{"formula": "MgSiO₃", "case": "film with its surfaces parallel to the (100) planes, thickness ≈ 12 Å, indices referred to the ordered cell, Se substituted for the outermost O", "xc": "PBEsol", "CBM depth below vacuum [eV]": 3.26}
{"formula": "Al₂CuRh", "sg": "P4/mmm", "case": "Fe_Rh, with 25% iron", "xc": "PBEsol", "N(E) within ~0.4 eV of EF [states/eV per atom]": 0.369, "net spin magnetic moment per cell [μ_B]": 0.000, "maximum site-projected spin moment [μ_B]": 0.000, "spin polarisation near the Fermi level [%]": 2.18}
{"formula": "AlGa₂As₃ (112̄0) surface", "sg": "P3m1", "case": "8.0 Å slab", "xc": "WC", "CBM depth below vacuum [eV]": 3.95}
{"formula": "Fe2Co3NiO8", "sg": "R-3m", "xc": "PBE", "net magnetization [μB per atom]": 0.76}
{"formula": "Sn₂GeSe₆", "sg": "P3̄1m", "case": "Sn_Se⁰, simulation box of 27 atoms", "xc": "rev-vdW-DF2", "computed gap between the highest occupied and lowest unoccupied levels [eV]": 0.000}
{"formula": "Ge2SiN4", "sg": "P21/m", "case": "Bi substituting for Ge (site 2 of 2), 1 in 8", "xc": "PBEsol", "remark": "doubtful", "substitution energy E_sub [eV]": 5.23}
{"formula": "SnHfS₂Se₂", "sg": "Pm", "xc": "SevenNet-0+D3(BJ) (machine-learned potential)", "Hill-averaged shear modulus GH [GPa]": 18.47, "Young's modulus (Voigt–Reuss–Hill average) [GPa]": 47.57, "Poisson's ratio from the Hill-averaged bulk and shear moduli": 0.288}
{"formula": "SnSi2O6", "sg": "C2", "xc": "r²SCAN", "me* [m_e]": 0.58}
{"formula": "B3 ZnO", "experiment": "ZnO (P63mc): Young's modulus = 120 GPa (303 K); ZnO (hexagonal, P63mc): shear modulus = 45 GPa (polycrystal, 293 K)", "xc": "rigid-ion Morse (force field)", "Hill-averaged shear modulus GH [GPa]": 37.99, "Young's modulus (Voigt–Reuss–Hill average) [GPa]": 105.2, "elastic constant C11 [GPa]": 171.8, "elastic constant C12 [GPa]": 141.4, "elastic constant C44 [GPa]": 68.87}
{"formula": "Ag2CuSn", "sg": "Pmm2", "xc": "PBE", "E_f [eV atom⁻¹]": 0.04}
{"formula": "VAu4", "sg": "I4/m", "case": "(110) surface, 4.5 Å film", "xc": "PBEsol", "average distance from each atom to its closest neighbor [Å]": 2.701, "vertical distance between the film's topmost and bottommost nuclei [Å]": 3.329, "separation of the closest pair of atoms [Å]": 2.691}
{"formula": "Ge₂Sb₂Se₅", "case": "isolated sheet", "xc": "PBEsol", "ionization potential [eV]": 5.20}
{"formula": "GeSi₂N₄", "sg": "P2₁/m", "case": "Nᵢ⁰, simulation box of 28 atoms", "xc": "PBEsol", "remark": "doubtful", "maximum site-projected spin moment [μ_B]": 0.292}
{"formula": "monoclinic LiBO₂", "case": "Cl_O (4-fold site), 1 out of 16", "xc": "SCAN", "remark": "doubtful: it includes the strain energy of another functional's geometry", "substitution energy E_sub [eV]": 5.04}
{"formula": "GaScN₂ (010) surface", "sg": "Pmmn", "case": "6.7 Å slab", "xc": "revTPSS", "remark": "doubtful: it includes the strain energy of another functional's geometry", "surface energy per unit area [J/m^2]": 1.09}
{"formula": "HfTi3O8", "sg": "P2/m", "case": "F substituting for O (site 2 of 4), 6.25% F", "xc": "PBE", "net spin magnetic moment per cell [μ_B]": 1, "maximum site-projected spin moment [μ_B]": 0.283}